Simulation summary

ZrSeF2 (P4/mmm) / HSE06 / calculated largest spacing between adjacent energy levels near the Fermi level 1.380 eV / calculated electronic gap between occupied and empty levels 1.380 eV
MgN$_6$Si$_3$Zn$_2$ (P31m, no. 157) / PBE / volume 10.8 Å3/atom
TaSiAs (P4/nmm), Mn substituting for Ta, 1 in 8 / PET-OMat-S (machine-learned potential) / substitution energy E$_{sub}$ 1.68 eV
GeSiW(110) surface (Cmcm, no. 63), 12.1 Å film / PBEsol / DOS within ~0.2 eV of E$_F$ 0.410 states/eV per atom
RbTlTe (Pnma), (010) surface, 7.7 Å film / r2SCAN+D3(BJ) / VBM depth below vacuum 3.97 eV
GeSi (P2$_1$/m, no. 11), substitutional Bi impurity at the Ge site (Bi$_{\mathrm{Ge}}$) (next to 3 Ge and 1 Si), under -1.2% of biaxial strain in the (001) plane ({110} on the underlying cubic axes), 1 in 16 / PBE / calculated electronic gap between occupied and empty levels 0.000 eV
Al$_6$BGaP$_8$ (F$\bar{4}$3m, no. 216) / PBEsol / electron effective mass m* 0.56 m_e
zirconium triselenide (P2$_1$/m, no. 11) / SevenNet-l3i5 (machine-learned potential) (remark: doubtful: it includes the strain energy of another functional's geometry) / formation energy per atom -1.04 eV/atom